Computed values

crystal  symmetry  system  theory  remark  result
pyrite-type iridium oxide  -  H dopant on an O site (H_O), on 1 of 16 sublattice sites  SevenNet-0 (machine-learned potential)  -  substitutional energy 2.91 eV
Pt7Ni2  No. 162  -  GGA-PBEsol  -  near-Fermi-level density of states (DOS, window half-width ≈ 0.4 eV) 1.455 states/eV per atom; spin polarisation near the Fermi level -27.86 %; maximum local spin moment 0.849 Bohr magnetons
AgIn2PSe2  I-4m2  -  r²SCAN  -  electron band mass 0.05 m_0
CrGa2Sb2  Ibam  -  GGA-PBEsol  -  lattice parameter a 5.912 Å; unit cell dimension b 11.66 Å; c-axis lattice parameter 5.823 Å; density ρ 7.199 g/cm3; ⟨d_NN⟩ 2.643 Å; minimum nearest-neighbour distance 2.610 Å
ordered Ag2Cu2TiSe0.5S3.5  No. 8  distant dopant pair  HSE  -  computed max. energy gap near E_F 2.456 eV; computed energy of the lowest unoccupied state relative to the highest occupied state 2.456 eV; binding energy E_b of the defect pair (negative for attraction) -0.005 eV
Y8CoCu3S4  No. 8  -  MACE-MPA-0 (machine-learned potential)  -  cell volume per atom 21.6 A^3/atom
Ir2Co5(001) surface  No. 12  16.8 Å thick layer  GGA-PBEsol  doubtful: two programs disagree under PBEsol  near-Fermi-level density of states (DOS, window half-width ≈ 0.2 eV) 1.723 states/eV per atom
BiTeSe4  P-1  sheet, 3 layers  DFT-LDA  -  cleaving energy 0.34 J/m²
Sn2Si4C5Ge  No. 3  neutral Si self-interstitial (Si_i), calculated in a cell of 24 atoms  HSE  -  displacement d_max of the most displaced host atom 1.234 Å
GaAl6N7  No. 44  -  r²SCAN  -  lattice parameter a 3.102 Å; unit cell dimension b 21.72 Å; c-axis lattice parameter 4.385 Å
Ti2Ta2Zn(010) surface  No. 69  6.5 Å thick layer  MACE-MPA-0 (machine-learned potential)  -  surface formation energy 1.74 J/m²
SrPtAl6  No. 123  neutral vacant Al site (Va_Al) (5-fold site), calculated in a cell of 32 atoms  r²SCAN  -  near-Fermi-level density of states (DOS, window half-width ≈ 0.4 eV) 0.306 states/eV per atom
HfVO4  No. 13  -  MACE-MPA-0 (machine-learned potential)  -  cell volume per atom 10.7 A^3/atom
CoPd3Ni4  No. 139  -  HISS  -  near-Fermi-level density of states (DOS, window half-width ≈ 0.2 eV) 0.240 states/eV per atom; spin polarisation near the Fermi level -25.56 %; maximum local spin moment 1.996 Bohr magnetons
CrPt6Ga  No. 123  Zn dopant on a Ga site (Zn_Ga), on 1 of 4 sublattice sites  MACE-MPA-0 (machine-learned potential)  -  substitutional energy 0.30 eV
potassium iodate (KIO3)  No. 146  neutral vacant K site (Va_K) (12-fold site), 40-atom supercell, elemental reference states  GGA-PBEsol  -  formation energy 4.57 eV